MoBa₃N₄ (Pbca, orthorhombic) by HSE06, with r2SCAN's spin-orbit correction → theoretical band gap in the cell 2.80 eV
Sb8Se3 (R-3m) by r2SCAN+rVV10 → net magnetic moment 0.00 μB per atom
half-Heusler MgLiSb by AFQMC on cohesion (with the RPA's size correction) → cohesive energy by AFQMC 2.75 eV per atom, share of the cohesive energy that comes from correlation 43 %
Ti₃PbO₇ (P2₁/m, monoclinic), (1 0 0) face by r2SCAN+rVV10 → ionization potential 5.75 eV
perovskite VScO₃ by HSE → net magnetic moment 0.00 μB per atom
Ni₂MgO₃ (I4/mmm, tetragonal) by r²SCAN → bulk modulus 199 GPa
ZrCaAs₂ (R3̄m, rhombohedral) by r²SCAN → net magnetic moment 0.00 μB per atom
Li5SbO5 (C2/m) by r²SCAN → net magnetic moment 0.00 μB per atom
MnNb₈ (I4/mmm, tetragonal) by r²SCAN → volume 17.5 Å³ per atom
La₃CaH₈ (Pm3̄m, cubic), (1 1 1) face by r²SCAN → surface energy 0.59 J/m²
Fe₂Ba₂LiN₃ (C2/c, monoclinic) by r²SCAN → shear modulus 32 GPa, Young's modulus 82 GPa
SnPbTe₂ (P4/mmm, tetragonal) by r2SCAN+rVV10 → net magnetic moment 0.00 μB per atom